We ran ωB97M-V/SMD//B3LYP-D4 on the reaction of H₃PO₄ with GeH₂(SiH₃)–OH (model compound for SiGe) that cleaves the Ge–O linkage in aqueous solution (3 extra explicit H2O, [etchant] = 1 M, associative pathway) (remark: this method missed its lab check; no saddle was found, so a constrained structure stands in for it) and found that its G_rel(TS2) at 25 °C (Ge–O bond rupture, isolated reactants = 0) is 13.8 kJ mol⁻¹.
When aqueous-phase Si–Cl cleavage through HF attack on a SiH(SiH₃)₂–Cl cluster representing silicon after halogen etching (3 extra explicit H2O, [etchant] = 1 M, associative pathway) is calculated with ωB97M-V/SMD//B3LYP-D4 (remark: this method missed its lab check; in ωB97M-V/SMD it lies below a neighboring minimum, so is no barrier from that side), the free energy of the second transition state (Si–Cl bond breaking and hydrogen transfer) with respect to the isolated reactants at 25 °C is -0.3 kJ mol⁻¹.
We ran PBE0-D3(BJ)/SMD//B3LYP-D4 on hydrolysis of the Si–O bond in the SiO₂ cluster model SiF₃-OSiF₃ by H2O in aqueous solution (associative reaction in pure water with 3 more waters included explicitly) (remark: this method missed its lab check; in ωB97M-V/SMD it lies below a neighboring minimum, so is no barrier from that side) and found that its ΔG(separated reactants → TS2) at 25 °C (H transfer) is -10.7 kJ mol⁻¹.
When the H₃PO₄-aided breaking of the Si-F bond of Si(OH)₃-F by H2O under aqueous conditions (3 extra explicit H2O, [etchant] = 1 M, associative pathway) is calculated with ωB97M-V/SMD//B3LYP-D4 (remark: this method missed its lab check; in ωB97M-V/SMD it lies below a neighboring minimum, so is no barrier from that side), the ΔG(separated reactants → TS2) at 25 °C (H transfer) is 55.2 kJ mol⁻¹.
We ran r2SCAN-D4/SMD//B3LYP-D4 on the aqueous cleavage of the Ge-Si bond of GeHF2-SiH3 (a cluster model of SiGe) by OH⁻ (3 further explicit waters, etchant at 1 mol/L, associative path) (remark: this method missed its lab check; no saddle was found, so a constrained structure stands in for it) and found that its G_rel(TS2) at 25 °C (Ge–Si bond rupture, isolated reactants = 0) is 80.3 kJ mol⁻¹.
When the aqueous cleavage of the Si-O bond of Si(CH=CH2)(OH)2-OSiH3 (a cluster model of a low-k film or a silane's monolayer) by water (helped by H3PO4) (3 extra explicit H2O, [etchant] = 1 M, associative pathway) is calculated with r2SCAN-D4/SMD//B3LYP-D4 (remark: this method missed its lab check; in ωB97M-V/SMD it lies below a neighboring minimum, so is no barrier from that side), the ΔG(separated reactants → TS2) at 25 °C (H transfer) is 67.1 kJ mol⁻¹.
We ran ωB97M-V/C-PCM//B3LYP-D4 on the aqueous cleavage of the Si-N bond of SiF3-N(SiH3)2 (a cluster model of silicon nitride) by water (helped by NH4⁺) (3 extra explicit H2O, [etchant] = 1 M, associative pathway) (remark: this method missed its lab check; in ωB97M-V/SMD it lies below a neighboring minimum, so is no barrier from that side) and found that its ΔG(separated reactants → TS2) at 25 °C (H transfer) is 28.3 kJ mol⁻¹.
When water attack on the SiN_x model cluster Si(NH₂)(OH)₂-N(SiH₃)₂ in the aqueous phase with rupture of the Si–N bond (associative reaction in pure water with 3 more waters included explicitly) is calculated with r2SCAN-D4/SMD//B3LYP-D4 (remark: this method missed its lab check; in ωB97M-V/SMD it lies below a neighboring minimum, so is no barrier from that side), the ΔG(separated reactants → TS2) at 25 °C (H transfer) is 38.5 kJ mol⁻¹ and the Gibbs energy of the third activated complex (breaking of the Si-N bond and transfer of H) minus that of the separated reactants at 25 °C is 37.3 kJ mol⁻¹.
When the B-O bond-breaking reaction in wet etching of borosilicate glass (modeled as a B(OH)₂-OSi(OH)₃ cluster) by aqueous H₂PO₄⁻ (3 extra explicit H2O, [etchant] = 1 M, associative pathway) is calculated with r2SCAN-D4/SMD//B3LYP-D4 (remark: this method missed its lab check; in ωB97M-V/SMD it lies below a neighboring minimum, so is no barrier from that side), the ΔG(separated reactants → TS2) at 25 °C (H transfer) is 21.5 kJ mol⁻¹ and the G(TS3, B-O breaking) − ΣG(isolated reactants) at 25 °C is 26.9 kJ mol⁻¹.
We ran r2SCAN-D4/SMD//B3LYP-D4 on the aqueous-phase reaction of HF₂⁻ with the hydrogen-terminated Si10 cage that cleaves the SiH₂-Si bond at an edge site representing the (100) surface (3 extra explicit H2O, [etchant] = 1 M, associative pathway) (remark: this method missed its lab check; no saddle was found, so a constrained structure stands in for it) and found that its Gibbs free energy of TS2 (Si–Si bond cleavage) relative to the separated reactants at 25 °C is 97.9 kJ mol⁻¹.
We ran LC-ωPBE-D3(BJ)/SMD//B3LYP-D4 on the reaction of HCl with GeH₂(SiH₃)–OH (model compound for SiGe) that cleaves the Ge–O linkage in aqueous solution (reactants plus 3 explicit H2O, preformed etchant complex conc. 1 M, associative mechanism) (remark: this method missed its lab check; no saddle was found, so a constrained structure stands in for it; in ωB97M-V/SMD it lies below a neighboring minimum, so is no barrier from that side) and found that its G_rel(TS2) at 25 °C (Ge–O bond rupture, isolated reactants = 0) is -6.9 kJ mol⁻¹.
We ran r2SCAN-D4/SMD//B3LYP-D4 on the scission of the Si-N bond of Si(NHSiH₃)₂(NH₂)-NH₂ (a Si3N4 model cluster) by OH⁻ in aqueous solution (3 extra explicit H2O, [etchant] = 1 M, associative pathway) (remark: this method missed its lab check; in ωB97M-V/SMD it lies below a neighboring minimum, so is no barrier from that side) and found that its ΔG(separated reactants → TS2) at 25 °C (H transfer) is 27.4 kJ mol⁻¹ and its G(TS3, Si-N breaking) − ΣG(isolated reactants) at 25 °C is 6.1 kJ mol⁻¹.
When the breaking of the B-F bond on acid hydrolysis of the [B(OH)F₂-F]⁻ anion by H₃O⁺ in water (dissociative mechanism, 3 additional explicit waters, etchant concentration 1 mol/L) is calculated with DLPNO-CCSD(T)/CBS//B3LYP-D4 plus ωB97M-V/SMD solvation (remark: this method missed its lab check; no saddle was found, so a constrained structure stands in for it), the free energy of the second transition state (formation of the B–O bond) relative to the isolated reactants at 25 °C is 71.5 kJ mol⁻¹.
When the H₃O⁺-assisted cleavage of the Si–N bond of Si(NH₂)₂(OH)-NHSiH₃ (a Si3N4 model cluster) by HF in water (reactants plus 3 explicit H2O, preformed etchant complex conc. 1 M, associative mechanism) is calculated with ωB97M-V/C-PCM//B3LYP-D4 (remark: this method missed its lab check; in ωB97M-V/SMD it lies below a neighboring minimum, so is no barrier from that side), the free energy of the second transition state (2 hydrogen transfers) with respect to the isolated reactants at 25 °C is -58.9 kJ mol⁻¹.
We ran PBE0-D3(BJ)/SMD//B3LYP-D4 on the aqueous cleavage of the Si-Cl bond of Si(OSiH3)3-Cl (a cluster model of SiO2 with leftover Cl) by water (helped by HF) (3 extra explicit H2O, [etchant] = 1 M, associative pathway) (remark: this method missed its lab check; in ωB97M-V/SMD it lies below a neighboring minimum, so is no barrier from that side) and found that its free energy of the second transition state (Si–Cl bond breaking and hydrogen transfer) with respect to the isolated reactants at 25 °C is 53.9 kJ mol⁻¹.
When aqueous Si–N bond cleavage in Si(NH₂)₃-NHSiH₃ (Si3N4 cluster model) by H2O with the assistance of H₂SO₄ (reactants plus 3 explicit H2O, preformed etchant complex conc. 1 M, associative mechanism) is calculated with ωB97M-V/SMD//B3LYP-D4 (remark: this method missed its lab check; in ωB97M-V/SMD it lies below a neighboring minimum, so is no barrier from that side), the ΔG(separated reactants → TS2) at 25 °C (H transfer) is -67.2 kJ mol⁻¹ and the ΔG(TS5) vs. separated reactants (H transfer, 25 °C) is -109.9 kJ mol⁻¹.
When the aqueous cleavage of the Si-Si bond of SiH3-SiH3 (a cluster model of silicon) by HO2⁻ (keeping its O-O bond) (3 extra explicit H2O, [etchant] = 1 M, associative pathway) is calculated with PBE0-D3(BJ)/SMD//B3LYP-D4 (remark: this method missed its lab check; no saddle was found, so a constrained structure stands in for it), the Gibbs free energy of TS2 (Si–Si bond cleavage) relative to the separated reactants at 25 °C is 62.4 kJ mol⁻¹.
When the breaking of the Si-O bond in a cluster model of SiO₂, Si(OH)₂F-OSiH₃, by H₃PO₄ with H₃O⁺ participation in the aqueous phase (reactants plus 3 explicit H2O, preformed etchant complex conc. 1 M, associative mechanism) is calculated with r2SCAN-D4/SMD//B3LYP-D4 (remark: this method missed its lab check; in ωB97M-V/SMD it lies below a neighboring minimum, so is no barrier from that side), the free energy of the second transition state (2 hydrogen transfers) with respect to the isolated reactants at 25 °C is 45.8 kJ mol⁻¹ and the G(TS3, Si-O breaking) − ΣG(isolated reactants) at 25 °C is 56.5 kJ mol⁻¹.
We ran ωB97M-V/SMD//B3LYP-D4 on the aqueous cleavage of the Si-O bond of Si(OH)-O at a corner of the cube Si8O12, whose other corners bear H (a cluster model of SiO2) by HF with H3O⁺ (3 further explicit waters, etchant at 1 mol/L, its parts already together, associative path) (remark: this method missed its lab check; in ωB97M-V/SMD it lies below a neighboring minimum, so is no barrier from that side) and found that its ΔG(separated reactants → TS2) at 25 °C (H transfer) is 34.2 kJ mol⁻¹.
When the aqueous etch step in which H₃PO₄ cleaves the Si-O bond of Si(OH)₂-O in the ring cluster Si(OH)₂O(SiH₂O) used to model strained SiO₂ (3 extra explicit H2O, [etchant] = 1 M, associative pathway) is calculated with LC-ωPBE-D3(BJ)/SMD//B3LYP-D4 (remark: this method missed its lab check; in ωB97M-V/SMD it lies below a neighboring minimum, so is no barrier from that side; a structure keeps a stray imaginary mode), the ΔG(separated reactants → TS2) at 25 °C (H transfer) is 3.5 kJ mol⁻¹.
We ran ωB97M-V/C-PCM//B3LYP-D4 on the aqueous cleavage of the Si-N bond of Si(NH2)3-NHSi(NH2)3 (a cluster model of silicon nitride) by acid hydrolysis with H3O⁺ (3 further explicit waters, etchant at 1 mol/L, associative path) (remark: this method missed its lab check; in ωB97M-V/SMD it lies below a neighboring minimum, so is no barrier from that side) and found that its ΔG(separated reactants → TS2) at 25 °C (H transfer) is -36.9 kJ mol⁻¹, its Gibbs free energy change at 25 °C from the separated reactants to transition state 4 (in which 2 H transfers occur) is -29.1 kJ mol⁻¹ and its ΔG(TS5) vs. separated reactants (H transfer, 25 °C) is -30.1 kJ mol⁻¹.
When the rupture of the Si–N linkage of Si(NHSiH₃)₃-NH₂, a molecular model of silicon nitride, by HF together with HCl in aqueous medium (reactants plus 3 explicit H2O, preformed etchant complex conc. 1 M, associative mechanism) is calculated with r2SCAN-D4/SMD//B3LYP-D4 (remark: this method missed its lab check; in ωB97M-V/SMD it lies below a neighboring minimum, so is no barrier from that side), the ΔG(separated reactants → TS2) at 25 °C (H transfer) is -63.6 kJ mol⁻¹.
When water attack on the SiN_x model cluster Si(OH)₃-NHSiH₃ in the aqueous phase with rupture of the Si–N bond (associative reaction in pure water with 3 more waters included explicitly) is calculated with r2SCAN-D4/SMD//B3LYP-D4 (remark: this method missed its lab check; in ωB97M-V/SMD it lies below a neighboring minimum, so is no barrier from that side), the G_rel(TS2) at 25 °C (Si–N bond rupture, isolated reactants = 0) is 19.3 kJ mol⁻¹.
When the Si–O bond-breaking reaction of the SiO₂ model cluster Si(OH)₃-OSi(OH)₃ with HF and H₃PO₄ in water (reactants plus 3 explicit H2O, preformed etchant complex conc. 1 M, associative mechanism) is calculated with PBE0-D3(BJ)/SMD//B3LYP-D4 (remark: this method missed its lab check; in ωB97M-V/SMD it lies below a neighboring minimum, so is no barrier from that side), the ΔG(separated reactants → TS2) at 25 °C (H transfer) is 29.0 kJ mol⁻¹.